DFT results

| crystal | space group | system | theory | remark | result |
|---|---|---|---|---|---|
| TiN(111) terminated by a full monolayer of NH on the next-layer N sites | - | band of the antisymmetric Ti-N stretch of NH bonded to three Ti (mixed with the Ti-N stretch of NH bonded to three Ti; 19 modes per cell), lateral cell size 0.9 nm² | r²SCAN+rVV10 | an idealized termination | mean length of the stretching bonds 2.030 Å; Cartesian force constant between the bond's two atoms (along the bond) 4.2 eV/Å² |
| interphase-boundary diffusion of Zr along coincidence-matched Ir(111)/O-terminated α-quartz SiO₂(0001) | - | 13:4 surface unit cells, twist angle 13.9°, in-plane strain in SiO₂ of -0.4% and -0.4% | r²SCAN | this method missed its lab check; an idealized interface; metastable, as the host can rebuild around the defect; the defect probably lies lower away from the interface; may depend on the cell's width | activation energy including any defect formation (along [-101]) 2.21 eV; activation energy including any defect formation (along [1-21]) 2.21 eV; activation energy in the easiest direction minus the bulk's -1.89 eV; activation energy in the easiest direction minus the bulk's, plus the segregation energy -5.68 eV |
| monoclinic Ga₂O₃ | - | Au_Ga defect, Ga site with 6 O ligands, mean bond length 2.00 Å, net spin moment 1 μB when the charge is -1 and 0 μB when it is -2 | HSE | it has rearranged away from the named sites; a lower electronic state was found; one vibration describes it poorly; such barriers missed their lab check, and real ones can be far lower | classical capture barrier from the configuration-coordinate curves (electron capture at charge -1) 0.46 eV; Marcus capture barrier (electron capture at charge -1) 0.19 eV |
| layered hexagonal polymorph of Al₀.₆₇Sc₀.₃₃N (kept unbuckled) containing 8.33% silicon in its cation sublattice and 8.33% carbon in its anion sublattice | - | fully relaxed, single Al₂₈Sc₁₆Si₄C₄N₄₄ SQS | r²SCAN | not checked against measurements | lattice constant a 3.417 Å; lattice constant c 4.338 Å |
| a vacancy of In beside an adatom of H in free-standing monolayer InSe | - | - | dielectric-dependent range-separated hybrid r²SCAN | one charge is never the lowest in HSE06 (negative U); a lower state was found; such values missed their lab check | transition level above valence band (+2/+1) 0.63 eV; transition level below conduction band (+2/+1) 2.54 eV; transition level relative to the vacuum level (+2/+1) -6.31 eV |
| anatase TiO₂ | I4₁/amd | Co_Ti defect, total magnetic moment 1 μB for q = 0 and 2 μB for q = -1, metastable configuration at q = -1 | DD-r²SCAN | the same atoms are lower as another defect; a lower electronic state was found; such barriers missed their lab check, and real ones can be far lower | classical capture barrier from the configuration-coordinate curves (electron capture at charge 0) 0.48 eV; Marcus capture barrier (electron capture at charge 0) 0.53 eV |
| monolayer of NbOCl₂ isostructural with NbOI₂ | - | at +4% strain along the halogen-bridged axis with the other axis held, in a form with no polar shift, on the polar form's lattice | r²SCAN+rVV10 | not checked against measurements | energy relative to the polar form 32.10 meV per 8-atom cell |
| conversion of the adsorbed aluminum complex Al(acac)(CH₃)₂ to Al(CH₃)₂* and acac* on RuAl(110) terminated by a plane of aluminum and ruthenium atoms | - | acac: acetylacetonate | harmonic transition-state theory on rev-vdW-DF2 | this method missed its lab check on barriers | log10 of the forward rate constant in s⁻¹ (200 °C) -0.8; log10 of the forward rate constant in s⁻¹ (300 °C) 1.7; log10 of the forward rate constant in s⁻¹ (400 °C) 3.5; log10 of the backward rate constant in s⁻¹ (300 °C, per site at unit coverages) 6.4; log10 of the reaction probability per collision from the gas (300 °C) 0.0 |
| NO on the (001) face of Al/Cu-terminated η2-CuAl in the b < c < a setting | - | - | RPBE//rev-vdW-DF2 | the same calculation in rev-vdW-DF2 missed its lab check | adsorption energy (negative if bound) -1.79 eV; formation energy (against NH3(g), H2O(g) and H2(g)) 2.30 eV |
| amorphous oxide with a metal composition of In:Ga:Zn = 2:1:3 | - | In atom (bonded to 6 O at 2.05 to 2.37 Å), quenched structure 6, no defects | HSE06 on r²SCAN geometries | such values missed their lab check, which had only other elements; a learned potential made the glass | quadrupole coupling C_Q of ¹¹⁵In 270 MHz |
| Hf1 O2 | Pca2₁ | (C_O–Hᵢ) defect complex, charge 0, spin 1/2, on the O site with 3 Hf at a mean 2.10 Å, about C1 symmetry, nucleus: O with 3 Hf at 2.04 to 2.19 Å, 2.62 Å from the atom with the most spin | DD-PBE0 on HSE06 geometries | this charge is never the stable one; the electron may be partly the host's own | isotropic ¹⁷O hyperfine coupling a -20.8 MHz; axial ¹⁷O hyperfine coupling b (A∥ = a + 2b) -9.20 MHz; quadrupole coupling eQVzz/h of ¹⁷O 1.46 MHz; net spin on the atom (in its Voronoi cell) 0.055 electrons |
| diffusion of the interstitial O along the coincidence interface of tetragonal MoSi2(110) with TiN(001) | - | 6:12 surface unit cells, twist angle 1.7°, in-plane strain in TiN of 2.7% and -3.8% | r²SCAN | this method missed its lab check; an idealized interface | segregation energy from the same defect in bulk MoSi2 (negative if bound) -3.51 eV |
| amorphous In-Ga-Zn oxide (In:Ga:Zn = 3:2:1) | - | O atom (neighbours In at 2.04 Å (which has 5 O), In at 2.07 Å (4 O), In at 2.25 Å (4 O); 3.54 Å from the defect) at an O vacancy (charge 0; the missing O was bonded to 2 In and 1 Ga; nearest metals In at 1.8 Å, In at 2.3 Å, Ga at 2.6 Å, Ga at 3.0 Å and Ga at 3.3 Å) | r²SCAN with a full core hole | such values missed their lab check; a learned potential made the glass; it may ionize in a larger cell | shift of the onset of the O K-edge absorption (relative to the same atom without the defect) -1.02 eV; shift of the centroid of the O K-edge absorption (relative to the same atom without the defect) -0.05 eV |
| clean Si(111) (2×2) reconstructed with adatoms | - | reaction SiCl4(g) → SiCl3* + Cl* (dissociative adsorption; SiCl3 goes to the Si rest atom and Cl to the Si adatom) at an adatom and the nearest rest atom (bare Si and bare Si), periodic cell with a 1.54 nm² cross section | r²SCAN+rVV10 | - | zero-point correction to the adsorption energy before reaction 0.01 eV; zero-point correction to the reaction energy (from the separated reactants to the product) 0.04 eV |
| aqueous reaction Si(CH₃)(OH)₂-OSiH₃ + H2O (Si–O cleavage, low-k organosilicate cluster model) | - | pure water, 2 explicit water molecules added, via the associative pathway | ωB97M-V/C-PCM//B3LYP-D4 | this method missed its lab check | Gibbs energy barrier at 25 °C (largest rise from the reactants or any minimum reached first) 124.6 kJ/mol; log10 of the Eyring rate per bond in s⁻¹ (25 °C, in pure water) -9.0 |
| rearranged, initially bare monoclinic ZrO₂(001) surface at an adsorbed HBr coverage of 5.6 nm⁻² | - | lateral cell area of 1.07 nm² | r²SCAN+rVV10 | a rebuilt layer, which a real surface needn't reach | mean Bader charge (added H bonded to 1 O) 0.62 e; mean H-O bond length (added H bonded to 1 O) 0.971 Å |
| MgZnO2 (Pmc21) with Ce on 3.12% of the Zn sites (6.6×10²⁰ cm⁻³) | - | ordered alloy, periodic array of neutral dopants, at the undoped r2SCAN lattice, no spin-orbit coupling | TASK on r²SCAN geometries | not checked against measurements | mean energy of the lowest majority-spin Ce f level in the conduction band (above the valence band edge) 3.90 eV; bottom of the lowest majority-spin Ce f level in the conduction band (above the valence band edge) 3.90 eV; top of the lowest majority-spin Ce f level in the conduction band (above the valence band edge) 3.91 eV; filling of the lowest majority-spin Ce f level in the conduction band 100 %; share on Ce of the lowest majority-spin Ce f level in the conduction band 99 % |
| pristine In₀.₅Ga₀.₅As(110) | - | etch step ClF3(g) → ClF (near the surface, with no covalent bond to it) + F (on 1 As) + F (on 1 In) (ClF3 breaking its Cl-F bond), periodic slab with a lateral area of 1.46 nm² | rev-vdW-DF2//r²SCAN+rVV10 | not checked against measurements; a lower product lies off this path; the alloy is an ordered stand-in | reaction energy (from the separated reactants to the product) -4.04 eV |
| diamond (C) | - | Ti_C defect, charge +1, spin 1/2, about C1 symmetry, nucleus: C with 3 C at 1.46 to 1.53 Å and 1 Ti at 1.81 Å, 1.81 Å from the atom with the most spin, the lower in isotropic coupling's size of 2 such | HSE | - | principal ¹³C hyperfine value (smallest in size) -1.41 MHz; principal ¹³C hyperfine value (middle in size) -1.95 MHz; principal ¹³C hyperfine value (largest in size) 61.0 MHz; core-polarization part of the isotropic ¹³C hyperfine coupling -23.7 MHz |
| 4H-SiC | - | (F_C–Ge_Si) defect complex, most stable configuration of each charge state | HSE | not checked against measurements | relaxation volume (charge +1, Fermi level at the valence band top) 6.6 Å³; relaxation volume (charge +1, Fermi level at the conduction band bottom) 7.0 Å³; slope of the formation energy with tensile biaxial strain in the (001) plane (charge +1, Fermi level at the valence band top) -150 meV/%; slope of the formation energy with tensile strain under uniaxial stress along [100] (charge +1, Fermi level at the valence band top, minimum over orientations) -123 meV/%; slope of the formation energy with tensile strain under uniaxial stress along [100] (charge +1, Fermi level at the valence band top, maximum over orientations) 64 meV/% |
| step SiH₄* + F* → SiH₃* + HF* on Mo₅Si₃(110) with Si termination | - | - | harmonic transition-state theory on r²SCAN+rVV10//rev-vdW-DF2 | the same calculation in rev-vdW-DF2 missed its lab check on barriers; only an estimate, as no saddle converged | log10 of the forward rate constant in s⁻¹ (200 °C, per site at unit coverages) -2.6; log10 of the forward rate constant in s⁻¹ (300 °C, per site at unit coverages) 0.1; log10 of the forward rate constant in s⁻¹ (400 °C, per site at unit coverages) 2.1; log10 of the backward rate constant in s⁻¹ (300 °C, per site at unit coverages) 6.8 |
| the reaction Ni(CO)4* → Ni(CO)3* + CO* on Al/Ni-terminated NiAl(110) precovered with 5.3 CH3 per nm² | - | 0.94 nm² cell | harmonic transition-state theory on rev-vdW-DF2 | this method missed its lab check on clean surfaces' barriers; may be too fast, as any rise to the separated fragments isn't counted | log10 of the forward rate constant in s⁻¹ (200 °C) 10.4; log10 of the forward rate constant in s⁻¹ (300 °C) 10.7; log10 of the forward rate constant in s⁻¹ (400 °C) 11.0 |
| an O vacancy with added 2 H near the interface of amorphous La2O3 on amorphous SiO2 | - | 0.5 Å into the amorphous La2O3 from interface 1 | HSE | one site in one model; a nearby site is lower; a lower state of another sort isn't counted; includes a wider rearrangement of the stack; a lower structure may be missing; the passivant doesn't stay bonded at the defect; binding against interstitial H probably comes from the glass's unlike sites, not an attraction; an unsure charge correction; not checked against measurements | binding energy (positive if bound) relative to 2 separate atoms of interstitial H 3.5 Å into the amorphous SiO2 (Fermi level at mid-gap of amorphous La2O3) 0.92 eV |
| h-BN | P6₃/mmc | (Al_B–N_B) defect complex, at the measured lattice, charge +1, spin 1/2, about C1 symmetry, nucleus: N with 1 N at 1.34 Å, 1 B at 1.46 Å and 1 Al at 1.80 Å, 1.34 Å from the atom with the most spin | HSE | - | principal ¹⁴N hyperfine value (smallest in size) -3.74 MHz; principal ¹⁴N hyperfine value (middle in size) -4.39 MHz; principal ¹⁴N hyperfine value (largest in size) 20.5 MHz; core-polarization part of the isotropic ¹⁴N hyperfine coupling -7.06 MHz |
| amorphous Si₂N₂O slab with 1.7 NH₂/nm², 3.4 OH/nm² and 3.4 NH/nm² on its surface | - | surface N atom (bonded to 2 Si, and to O of the adsorbate; 2.8 Å below the adsorbate-free surface's top heavy atom) beside adsorbed atomic O, 0.85 nm⁻² coverage | r²SCAN on r²SCAN+rVV10 geometries | one small patch, and a learned potential made the glass; the surface is metastable, as it has a lower form; a bond of the surface opens | Bader charge of N (ground state) -1.37 e; Bader charge of N (with the core hole, counting its charge) -1.07 e |
| indium gallium oxide (amorphous, 2 In per 1 Ga) | - | Ga atom (bonded to 5 O; 3.91 Å from the defect) at an O vacancy (charge +2; the missing O was bonded to 3 In and 1 Ga; nearest metals Ga at 1.8 Å, In at 2.1 Å, In at 2.1 Å, In at 2.6 Å and Ga at 3.8 Å) | r²SCAN | not checked against measurements; a learned potential made the glass; includes a lasting rearrangement of the glass; without the cell's charged background, about 0.2 eV higher per unit of positive charge; with the core hole its sign may differ | initial-state Ga 1s binding-energy shift (relative to its element's mean in the defect-free film) 0.03 eV; initial-state Ga 1s binding-energy shift (relative to the same atom without the defect) 0.03 eV |
| gas-phase oxidative addition Pt(acac)2 + CH3OH → PtH(CH3O)(acac)2 | - | acac: acetylacetonate | PW6B95-D3(BJ)//ωB97X-D3(BJ) | the same calculation in ωB97M-V missed its lab check on transition metals' reaction enthalpies | reaction enthalpy at 298 K 104.8 kJ/mol |
| (011̄2) face of α-AlF₃ after addition of one AlF₃ formula unit | - | ligand transfer F* + Zn(CH3)2 → CH3* + ZnF(CH3), which hands CH3 to the added Al atom (originally bonded to 5 F), lateral cell area of 1.92 nm² | transition-state theory on ωB97M-V//r²SCAN+rVV10 | r2SCAN+rVV10 missed its lab check on barriers; the products lie above the transition state | log10 of the rate of crossing the barrier in s⁻¹ (from the gas at 1 Torr, per free site, 150 °C) -4.1; log10 of the rate of crossing the barrier in s⁻¹ (from the gas at 1 Torr, per free site, 250 °C) -3.0; log10 of the rate of crossing the barrier in s⁻¹ (from the gas at 1 Torr, per free site, 350 °C) -2.2; log10 of the rate constant of crossing the barrier in s⁻¹ (from the adsorbed state, 150 °C) -2.5; log10 of the rate constant of crossing the barrier in s⁻¹ (from the adsorbed state, 250 °C) 0.6; log10 of the rate constant of crossing the barrier in s⁻¹ (from the adsorbed state, 350 °C) 2.8 |
| clean NiO(100) surface | - | ligand transfer O* + SF4 → O-SF3* + F*, which hands F to a top Ni atom (originally bonded to 5 O), lateral cell area of 1.38 nm² | RPBE//r²SCAN+rVV10 | not checked against measurements | adsorption energy before reaction (negative if bound) 0.20 eV; reaction energy (from the separated reactants to the product) 0.16 eV |
| aqueous conversion of [As(C4H2O6)(OH)3]²⁻ (octahedral, singlet, ligand bound by 2 alcohol O and 1 carboxyl O) to [AsO(C4H3O6)(OH)2]²⁻ (trigonal bipyramidal, singlet, ligand bound by 1 alcohol O and 1 carboxyl O, protonated at alcohol O) | - | balanced by liquid water; ligand, in any protonation state: L-tartrate | PBE0-D3(BJ)/SMD//B3LYP-D4 with no outer waters | not checked against measurements | standard Gibbs energy change at 25 °C 8.8 kJ/mol |
| orthorhombic-phase Hf₀.₅Zr₀.₅O₂ with TiN(111) top and bottom electrodes and 5.6 O atoms added per nm² | - | added Cl atom (bonded to 6 Ti at 2.33 to 2.49 Å; 0.9 Å into the electrode from the electrode's outer plane that the polarization points towards) at Cl on N's site (0.9 Å into the electrode from the electrode's outer plane that the polarization points towards) in a stack | r²SCAN | one small model of the interface; the oxide has a head-to-head domain wall | Bader charge of Cl (ground state) -0.91 e |
| SiH₄ on the Co/Si-terminated CoSi(100) surface at an initial Si adatom coverage of 13.7 nm⁻² | - | simulation cell of 1.17 nm² in the surface plane | RPBE//rev-vdW-DF2 | the same calculation in rev-vdW-DF2 missed its lab check on clean surfaces; it may split as it lands; it binds differently on the clean surface | change in adsorption energy from the clean surface (positive if weaker) 0.65 eV |